TiS [P-6m2], (11-20) surface, 11.4 Å thick / DFT (PBE) / density of states within about 0.2 eV of the Fermi level: 0.727 states/eV per atom
SnSSe [P21/m] / revPBE+D3(BJ) (remark: doubtful: it includes the strain energy of another functional's geometry) / formation energy: -0.50 eV per atom
GeSb [Fm-3m], (001) surface, 5.7 Å thick / DFT (PBE) (remark: doubtful: it includes the strain energy of another functional's geometry) / surface energy: 0.09 J/m²
Sn2GeSiO8 [Cmmm], Al substituting for Sn, 1 in 4 / r2SCAN meta-GGA / lattice constant a: 6.279 Å / lattice constant b: 6.446 Å / lattice constant c: 5.898 Å / mean distance from the doped site to its 6 nearest neighbours: 1.926 Å / change in volume per atom: -3.326 %